{"formula": "[Mo(C2H6O7P2)(H2O)4]⁺(aq)", "case": "octahedral, quartet, ligand bound by 2 phosphoryl O, protonated at alcohol O and phosphoryl O ×2; ligand, in any protonation state: 1-hydroxyethane-1,1-diphosphonate", "xc": "B3LYP-D4/C-PCM with 12 explicit outer waters", "mean Mo–O_phosphoryl distance [Å]": 2.103, "average Mo–OH₂ bond length [Å]": 2.156, "count of donated hydrogen bonds to outer-sphere water": 9, "number of H-bonds accepted from outer-shell waters": 6}